First-principles data

Compound, Symmetry, Case, Theory, Result
GaRbCs2F6, #225, "neutral cesium-on-rubidium antisite, 40-atom supercell", r²SCAN, calculated largest energy gap near the Fermi level 7.172 eV; calculated gap between the highest occupied and lowest unoccupied levels 7.172 eV
ordered Si0.5Ge0.125Sn0.375, #156, "indium-for-tin substitution (site 1 of 3), 8.33% In-doped", GGA-PBEsol, DOS near E_F (about ±0.4 eV) 0.127 states/eV per atom